DFT results

Formula	Case	Theory	Remark	Mean Ti–X distance (X = bonded atom) [Å]	Smallest nearest-neighbor distance around Ti [Å]	ECoN(Ti)	Maximum Ti displacement from the ideal position [Å]	Mean Ge–X distance (X = bonded atom) [Å]	Smallest nearest-neighbor distance around Ge [Å]
rutile TiO2–GeO2 with (101) superlattice ordering	1/3 cation-plane stacking, zero stress, P21/c symmetry	r²SCAN+rVV10	not checked against measurements	1.946	1.932	6	0.00	1.892	1.874